DFT results

## Tc5Mo2Ge2 [I4/mmm, #139]
isotropic Eliashberg theory in r²SCAN results
superconducting temperature by isotropic Eliashberg theory: 11.4 K

## Sc2S3 [C2/m], (10-2) surface
DFT-r2SCAN results
surface energy: 0.49 J/m²

## Pb5Pt3Na2 [Cmc21, #36]
DFT-r2SCAN results
spread of the superconducting gap over the Fermi surface in r2SCAN: 21 %
coherence length without defects: 196 nm
London penetration depth without defects in r2SCAN: 74 nm
product of λ and the phonons' mean square energy in r2SCAN: 44 meV²
logarithmic mean energy of the phonons that couple in r2SCAN: 5.8 meV

## BaC2O5 [Pna21]
DFT-HSE06 results
calculated band gap: 7.04 eV

## AlHgSi5As3 [P1, #1]
r²SCAN+rVV10 results
shear modulus: 48 GPa
Young's modulus: 121 GPa

## Sc3Ru3GeSi2 [P-62m]
DFT-r2SCAN results
shear modulus: 92 GPa
Young's modulus: 232 GPa

## Sr4Hf3Si(BO3)8 [R-3]
DFT-r2SCAN results
density: 4.95 g/cm³
energy above competing phases: 37 meV/atom
cohesive energy: 6.81 eV/atom

## BaCaSn6 [P4/mmm]
DFT-r2SCAN results
volume: 28.6 Å³ per atom